{"compound": "SrLiP", "space_group": "P6₃/mmc, No. 194", "system": "neutral Sr-site vacancy (V_Sr), 24-atom cell", "method": "r²SCAN", "mean outward shift of the defect site's first shell of neighbours [Å]": -0.354, "largest shift of a host atom [Å]": 0.777}
{"compound": "Ag₈Rh", "space_group": "I4/mmm, No. 139", "system": "neutral Ag-site vacancy (V_Ag) (next to 10 Ag and 2 Rh), 27-atom cell", "method": "r²SCAN", "mean outward shift of the defect site's first shell of neighbours [Å]": -0.038, "largest shift of a host atom [Å]": 0.130}
{"compound": "Ni₁₁CoFe₄", "space_group": "C2/m, No. 12", "system": "neutral Ni antisite on the Fe site (Ni_Fe) (next to 1 Co and 11 Ni), 48-atom cell", "method": "GGA-PBEsol", "mean outward shift of the defect site's first shell of neighbours [Å]": 0.001, "largest shift of a host atom [Å]": 0.012}
{"compound": "AlFe₈Ti₃", "space_group": "P3m1, No. 156", "system": "neutral Ti-site vacancy (V_Ti) (next to 12 Fe and 4 Ti), 36-atom cell", "method": "r²SCAN", "remark": "doubtful", "mean outward shift of the defect site's first shell of neighbours [Å]": -0.018, "largest shift of a host atom [Å]": 0.092}
{"compound": "Mo₃TiS₄Se₄", "space_group": "P3m1, No. 156", "system": "neutral Se-site vacancy (V_Se) (site 1 of 4), 36-atom cell", "method": "r2SCAN+D3(BJ)", "mean outward shift of the defect site's first shell of neighbours [Å]": -0.012, "largest shift of a host atom [Å]": 0.068}
{"compound": "Y2MnCuC", "space_group": "P4/mmm", "system": "neutral Cu-on-Mn antisite, 30-atom cell", "method": "r²SCAN", "remark": "not the ground state", "mean outward shift of the defect site's first shell of neighbours [Å]": -0.015, "largest shift of a host atom [Å]": 0.036}
{"compound": "Al₃PtY₃Ge₂", "space_group": "P6̄2m, No. 189", "system": "neutral Al antisite on the Ge site (Al_Ge), 27-atom cell", "method": "r²SCAN", "mean outward shift of the defect site's first shell of neighbours [Å]": -0.006, "largest shift of a host atom [Å]": 0.046}
{"compound": "GaCoIrV", "space_group": "F4̄3m, No. 216", "system": "neutral vanadium-site vacancy (v_V), 32-atom cell", "method": "r²SCAN", "mean outward shift of the defect site's first shell of neighbours [Å]": 0.062, "largest shift of a host atom [Å]": 0.088}
{"compound": "Co₉B₂Si₄", "space_group": "I4̄2m, No. 121", "system": "neutral Co-site vacancy (V_Co) (4-fold site), 30-atom cell", "method": "r²SCAN", "mean outward shift of the defect site's first shell of neighbours [Å]": -0.110, "largest shift of a host atom [Å]": 0.186}
{"compound": "CuRh₄Sc₃", "space_group": "R3̄m, No. 166", "system": "neutral Rh antisite on the Sc site (Rh_Sc) (8-fold site), 32-atom cell", "method": "r²SCAN", "mean outward shift of the defect site's first shell of neighbours [Å]": -0.005, "largest shift of a host atom [Å]": 0.066}
{"compound": "PdHfSi", "space_group": "Pnma, No. 62", "system": "neutral Pd antisite on the Hf site (Pd_Hf), 24-atom cell", "method": "r²SCAN", "mean outward shift of the defect site's first shell of neighbours [Å]": -0.017, "largest shift of a host atom [Å]": 0.081}
{"compound": "Sn₃Ge₈C₃", "space_group": "Cm, No. 8", "system": "neutral Sn-site vacancy (V_Sn) (site 2 of 3), 42-atom cell", "method": "GGA-PBEsol", "mean outward shift of the defect site's first shell of neighbours [Å]": 0.361, "largest shift of a host atom [Å]": 3.056}
{"compound": "ScYAs₂O₈", "space_group": "I4̄m2, No. 119", "system": "neutral As antisite on the Sc site (As_Sc), 48-atom cell", "method": "HSE", "mean outward shift of the defect site's first shell of neighbours [Å]": 0.059, "largest shift of a host atom [Å]": 0.200}
{"compound": "TiAgAl2", "space_group": "P4mm", "system": "neutral Al vacancy (next to 4 Ag and 8 Al), 32-atom cell", "method": "r²SCAN", "mean outward shift of the defect site's first shell of neighbours [Å]": -0.051, "largest shift of a host atom [Å]": 0.089}
{"compound": "AlNaSe₂", "space_group": "C2/m, No. 12", "system": "neutral Na-site vacancy (V_Na), 48-atom cell", "method": "r²SCAN", "mean outward shift of the defect site's first shell of neighbours [Å]": 0.031, "largest shift of a host atom [Å]": 0.239}
{"compound": "La2RuZn3", "space_group": "R-3m", "system": "neutral Zn-on-La antisite, 24-atom cell", "method": "r²SCAN", "mean outward shift of the defect site's first shell of neighbours [Å]": -0.062, "largest shift of a host atom [Å]": 0.297}